Computed values

According to r²SCAN+rVV10, the reaction Si-CH3 + HBr → Si-Br + CH4 of one molecule with one Si-CH3 bond in OSG network (SiCOH) of composition Si$_{30}$C$_{10}$O$_{55}$H$_{30}$ with a third as many CH3 groups as silicon atoms (at one 1.83 Å bond picked as typical, with the attacked Si bonded to 3 O and 1 C, and the leaving C to 3 H and 1 Si at angles of 109°, 111° and 112° to the bond, at the transition state) (remark: the glass is a bond-switching model) has an imaginary normal-mode frequency with the remainder of the glass matrix immobilized of 292 cm^-1, a d(Si–C) between the attacked and leaving atoms of 2.21 angstrom, a separation between the Si under attack and the incoming molecule's Br of 2.92 angstrom, a distance between the Br of the molecule and the transferred H of 2.00 angstrom and a distance d(C–H) between the leaving and transferred atoms of 1.22 angstrom.